First-principles data

Crystal, Case, Functional, Result
isolated neutral Si–Cd atom pair, lowest-energy electronic solution found, scalar-relativistic r2SCAN, ε_HOMO(R = 0.5 Å) -6.33 eV; ε_HOMO(R = 0.6 Å) -6.41 eV; ε_HOMO(R = 0.7 Å) -6.91 eV; ε_HOMO(R = 0.8 Å) -6.26 eV; ε_HOMO(R = 0.9 Å) -5.44 eV; ε_HOMO(R = 1 Å) -5.27 eV
isolated neutral S–Ir atom pair, lowest-energy electronic solution found, scalar-relativistic r2SCAN, ε_HOMO(R = 0.7 Å) -6.36 eV; ε_HOMO(R = 0.8 Å) -5.40 eV; ε_HOMO(R = 0.9 Å) -4.70 eV; ε_HOMO(R = 1 Å) -5.59 eV; ε_HOMO(R = 1.1 Å) -5.13 eV; ε_HOMO(R = 1.2 Å) -4.61 eV
isolated neutral Se–Re atom pair, lowest-energy electronic solution found, scalar-relativistic r2SCAN, ε_HOMO(R = 0.35 Å) -2.92 eV; ε_HOMO(R = 0.4 Å) -3.67 eV; ε_HOMO(R = 0.45 Å) -4.05 eV; ε_HOMO(R = 0.5 Å) -3.48 eV; ε_HOMO(R = 0.6 Å) -3.11 eV; ε_HOMO(R = 0.7 Å) -3.25 eV
an isolated pair of neutral Cr and Tl atoms, lowest electronic state found, scalar-relativistic r2SCAN, ε_HOMO(R = 0.3 Å) -2.05 eV; ε_HOMO(R = 0.35 Å) -2.57 eV; ε_HOMO(R = 0.4 Å) -4.34 eV; ε_HOMO(R = 0.45 Å) -4.54 eV; ε_HOMO(R = 0.5 Å) -4.70 eV; ε_HOMO(R = 0.6 Å) -4.17 eV
isolated neutral Ag–Ir atom pair, lowest-energy electronic solution found, scalar-relativistic r2SCAN, ε_HOMO(R = 1.5 Å) -4.25 eV; ε_HOMO(R = 1.6 Å) -4.42 eV; ε_HOMO(R = 1.8 Å) -4.50 eV; ε_HOMO(R = 2 Å) -4.57 eV; ε_HOMO(R = 2.2 Å) -4.65 eV; ε_HOMO(R = 2.4 Å) -4.55 eV
isolated neutral Na–Mg atom pair, lowest-energy electronic solution found, scalar-relativistic r2SCAN, ε_HOMO(R = 0.8 Å) -3.15 eV; ε_HOMO(R = 0.9 Å) -3.02 eV; ε_HOMO(R = 1 Å) -2.97 eV; ε_HOMO(R = 1.1 Å) -2.94 eV; ε_HOMO(R = 1.2 Å) -2.92 eV; ε_HOMO(R = 1.3 Å) -2.89 eV
an isolated pair of neutral Ne and Ti atoms, lowest electronic state found, scalar-relativistic r2SCAN, ε_HOMO(R = 1.5 Å) -3.54 eV; ε_HOMO(R = 1.6 Å) -3.56 eV; ε_HOMO(R = 1.8 Å) -2.26 eV; ε_HOMO(R = 2 Å) -2.44 eV; ε_HOMO(R = 2.2 Å) -2.58 eV; ε_HOMO(R = 2.4 Å) -2.66 eV
isolated neutral Co–Ir atom pair, lowest-energy electronic solution found, scalar-relativistic r2SCAN, ε_HOMO(R = 0.35 Å) -5.67 eV; ε_HOMO(R = 0.4 Å) -5.13 eV; ε_HOMO(R = 0.45 Å) -4.96 eV; ε_HOMO(R = 0.5 Å) -4.65 eV; ε_HOMO(R = 0.6 Å) -5.17 eV; ε_HOMO(R = 0.7 Å) -4.92 eV
isolated neutral Ar–Au atom pair, lowest-energy electronic solution found, scalar-relativistic r2SCAN, ε_HOMO(R = 0.3 Å) -4.20 eV; ε_HOMO(R = 0.35 Å) -3.88 eV; ε_HOMO(R = 0.4 Å) -3.54 eV; ε_HOMO(R = 0.45 Å) -2.77 eV; ε_HOMO(R = 0.5 Å) -2.19 eV; ε_HOMO(R = 0.6 Å) -1.96 eV
isolated neutral V–Pd atom pair, lowest-energy electronic solution found, scalar-relativistic r2SCAN, ε_HOMO(R = 2 Å) -3.93 eV
an isolated pair of neutral Os and Pb atoms, lowest electronic state found, scalar-relativistic r2SCAN, ε_HOMO(R = 1.6 Å) -4.74 eV; ε_HOMO(R = 1.8 Å) -4.78 eV; ε_HOMO(R = 2 Å) -4.78 eV; ε_HOMO(R = 2.2 Å) -4.52 eV; ε_HOMO(R = 2.4 Å) -4.38 eV
isolated neutral B–Re atom pair, lowest-energy electronic solution found, scalar-relativistic r2SCAN, ε_HOMO(R = 0.2 Å) -6.43 eV; ε_HOMO(R = 0.25 Å) -6.66 eV; ε_HOMO(R = 0.3 Å) -6.67 eV; ε_HOMO(R = 0.35 Å) -5.70 eV; ε_HOMO(R = 0.4 Å) -4.82 eV; ε_HOMO(R = 0.45 Å) -4.21 eV